Computed values

When CoCuBe2 (space group P4/mmm) is calculated with PBEsol with the coupling to phonons, the Sommerfeld coefficient γ is 4.33 mJ/(mol K²).
We ran PBEsol with the coupling to phonons on Li4CuAs2 (space group R3m) and found that its Sommerfeld coefficient γ is 6.07 mJ/(mol K²).
We ran PBEsol with the coupling to phonons on Ti3Nb3HgIn (space group Pmm2) and found that its Sommerfeld coefficient γ is 25.51 mJ/(mol K²).
When Li2SrAl (space group Fm-3m) is calculated with PBEsol with the coupling to phonons, the Sommerfeld coefficient γ is 15.68 mJ/(mol K²).
We ran PBEsol with the coupling to phonons on TaGe2 (space group P6222) and found that its Sommerfeld coefficient γ is 4.62 mJ/(mol K²).
When TiNb3CuGe (space group C2) is calculated with PBEsol with the coupling to phonons, the Sommerfeld coefficient γ is 13.79 mJ/(mol K²).
We ran PBEsol with the coupling to phonons on ZrNb7 (space group R-3m) and found that its Sommerfeld coefficient γ is 68.31 mJ/(mol K²).
We ran PBEsol with the coupling to phonons on B2 RhBe and found that its Sommerfeld coefficient γ is 4.65 mJ/(mol K²).